compound & space group & theory & result & measured \\
\hline
tetragonal AlCaO$_{6}$SrTa & I$\bar{4}$ & HSE06 hybrid DFT & calculated least direct gap 5.48 eV & - \\
Cs2K2MgIn2As4 & C2/m & HSE06 hybrid DFT & calculated least direct gap 1.82 eV & - \\
monoclinic AsFGeS$_{3}$ & C2/m & HSE06+D3 & calculated least direct gap 3.13 eV; calculated band gap with spin-orbit coupling 2.93 eV; density 3.28 g/cm³; energy above competing phases 50 meV/atom & - \\
hexagonal GaOSbSr & P6$_{3}$mc & HSE06 hybrid DFT & calculated least direct gap 1.96 eV; calculated band gap with spin-orbit coupling 1.34 eV & - \\
rhombohedral Bi$_{2}$Mg$_{2}$Sr$_{6}$Te$_{5}$ & R$\bar{3}$m & HSE06 hybrid DFT & calculated least direct gap 2.00 eV; calculated band gap with spin-orbit coupling 0.91 eV & - \\
orthorhombic NiO$_{2}$ & Pnnm & HSE06 hybrid DFT & calculated least direct gap 0.61 eV & - \\
2H-WTe2 & P63/mmc & HSE06 hybrid DFT & calculated least direct gap 1.36 eV; calculated band gap with spin-orbit coupling 0.97 eV & WTe2 (1T'): band gap 0.06 eV (monolayer, film, epitaxial, approximate, spin-orbit gap, STS and ARPES) \\
NbAsO4 & Pnma & HSE06 hybrid DFT & calculated least direct gap 4.03 eV & - \\
monoclinic FMo$_{2}$NbO$_{8}$ & P2$_{1}$/m & HSE06+D3 & calculated least direct gap 4.53 eV; calculated band gap with spin-orbit coupling 3.72 eV; density 4.74 g/cm³; energy above competing phases 65 meV/atom & - \\
LiMgCd3Zn3InS9 & Pm & HSE06 hybrid DFT & calculated least direct gap 2.58 eV; calculated band gap with spin-orbit coupling 2.57 eV & - \\
KLaSe2 & R-3m & HSE06 hybrid DFT & calculated least direct gap 3.41 eV; calculated band gap with spin-orbit coupling 2.85 eV & - \\
cubic ordered K$_{0.5}$Na$_{0.5}$In$_{0.5}$Al$_{0.5}$F$_{3}$ & F$\bar{4}$3m & HSE06 hybrid DFT & calculated least direct gap 5.28 eV & - \\